DFT results

At the PBEsol level, zinc-blende AlP (space group F-43m) shows a polycrystalline Poisson's ratio ν (Hill average) of 0.276, an empirically predicted hardness HV of 6.909 GPa, a polycrystalline longitudinal elastic wave velocity vl of 7.932 km/s, a S-wave velocity of the polycrystalline material of 4.412 km/s and a Debye temperature from elastic wave velocities of 534.7 K. When it is measured, the Vickers hardness is 9.4 GPa (zincblende) and the Debye temperature is 687 K (300 K).

According to rev-vdW-DF2, ZnTe has a polycrystalline Poisson's ratio ν (Hill average) of 0.300, a polycrystalline longitudinal elastic wave velocity vl of 3.659 km/s, a S-wave velocity of the polycrystalline material of 1.957 km/s and a Debye temperature from elastic wave velocities of 210.6 K. When ZnTe (F-43m) is measured, the Poisson's ratio is 0.3, the longitudinal speed of sound is 3.8 km/s (298 K) and the Debye temperature is 219.3 K (calorimetric, extrapolated to 0 K).

According to LDA, rock-salt InN (space group #225) (lattice fixed to that of ScN) has a polycrystalline Poisson's ratio ν (Hill average) of 0.299, a polycrystalline longitudinal elastic wave velocity vl of 7.484 km/s, a S-wave velocity of the polycrystalline material of 4.007 km/s and a Debye temperature from elastic wave velocities of 601.4 K. Experimentally, unstrained InN (P63mc) has a Debye temperature of 660 K (298 K).

At the PBEsol level, La3Mg (space group Pm-3m) shows a polycrystalline Poisson's ratio ν (Hill average) of 0.247, a polycrystalline longitudinal elastic wave velocity vl of 3.243 km/s, a S-wave velocity of the polycrystalline material of 1.879 km/s and a Debye temperature from elastic wave velocities of 196.2 K.